Simulation summary

Q: What does r²SCAN+rVV10 give for the band of the bend of OH bonded to Si (mixed with the Si-O stretch of OH bonded to Si; one mode per cell) at the reacting site before the step O-H* + (O)2HfCl2* → (O)3HfCl* + HCl (earlier: HfCl4 binds at O-H and loses Cl as HCl, then the grafted group loses Cl as HCl to another O-H) on amorphous SiO2 with 4.1 OH per nm² (1.5 nm² cell) (remark: one small patch, and a learned potential made the glass)?
A: The share of the named motion in the band is 69 %.

Q: What does HSE06 on r²SCAN geometries give for an In atom (bonded to 6 O; 3.22 Å from the defect) at interstitial H (charge +1; as a hydroxyl; nearest metals In at 2.7 Å, In at 2.7 Å, In at 2.8 Å, In at 3.2 Å and Ga at 3.4 Å) in amorphous In-Ga-Zn oxide (In:Ga:Zn = 2:1:1) (remark: such values missed their lab check, which had only other elements; a learned potential made the glass; the sign means little, as η is near 1)?
A: The quadrupole coupling C_Q of ¹¹⁵In is -315 MHz.

Task: estimate the scalar-relativistic r²SCAN result for the Sc–Cr pair (neutral atoms, isolated) (spin-polarized (unrestricted), lowest state found).
Answer: net number of unpaired spins (0.5 Å apart) 1, net number of unpaired spins (0.6 Å apart) 1, net number of unpaired spins (0.7 Å apart) 1, net number of unpaired spins (0.8 Å apart) 1, net number of unpaired spins (0.9 Å apart) 1 and net number of unpaired spins (1 Å apart) 1

Q: What does DD-PBE0 on HSE06 geometries give for a S(Si)-C(Si) pair in diamond cubic Si (charge +1, spin 1/2, about C3v symmetry, nucleus: Si with 4 Si at 2.36 Å, 7.19 Å from the atom with the most spin, mean of 3 alike) (remark: sensitive to the k-mesh; the isotropic part lacks core polarization)?
A: The isotropic ²⁹Si hyperfine coupling a is -2.87 MHz and the axial ²⁹Si hyperfine coupling b (A∥ = a + 2b) is -0.95 MHz.

Q: What does r2SCAN give for S substituting for Co at the coincidence interface of B20 CoSi(001) with Ru(0001) (substituting on the most open Co site, one solute atom per 0.96 nm², matched at 5:15 surface cells, rotated by 11.6°, Ru strained by 2.5% and -1.4%) (remark: not checked against measurements; an idealized interface, with no sites tried inside the Ru; the host has moments that may be an artifact; the interface was relaxed in a higher electronic state; the solute relaxes over 1 Å off that site)?
A: The segregation energy from a substitutional site in bulk CoSi (negative if bound) is -3.41 eV.

Q: What does r²SCAN with HSE06 band edges give for Pd(Hf) in HfO2 (hafnium oxide) (space group Pca21) (each chemical potential set to the energy per atom of the pure element) (remark: not checked against measurements)?
A: The formation energy with Fermi level in mid gap is 10.10 eV and the most stable charge with Fermi level in mid gap is -2 e.

Task: estimate the harmonic transition-state theory on optB88-vdW//rev-vdW-DF2 result for the reaction MoCl5* → MoCl4* + Cl* on Mo(110) precovered with 10.7 O per nm² (1.12 nm² cell) (remark: the same calculation in rev-vdW-DF2 missed its lab check on clean surfaces' barriers; the layer rearranges into a higher form than its reference, and a lower one may exist; it may split as it lands; the layer has a lower arrangement that the search missed; further bonds break past the saddle).
Answer: log10 of the forward rate constant in s⁻¹ (200 °C) 6.6, log10 of the forward rate constant in s⁻¹ (300 °C) 7.7 and log10 of the forward rate constant in s⁻¹ (400 °C) 8.5

Task: estimate the PBEsol on rescaled r²SCAN geometries result for an isolated [100] wire in vacuum, 0.46 nm in diameter, of Al3Ti intermetallic (space group I4/mmm) (D022 structure, 4 atoms per repeat, as Al3Ti, 300 K, current along the wire) (remark: not checked against measurements; functionals differ widely on its moments; very sensitive to the Fermi level).
Answer: ballistic conductance (Fermi level shifted by -0.2 eV) 3.53 G₀, ballistic conductance (Fermi level shifted by -0.1 eV) 3.60 G₀, ballistic conductance (Fermi level shifted by +0.1 eV) 0.991 G₀ and ballistic conductance (Fermi level shifted by +0.2 eV) 1.36 G₀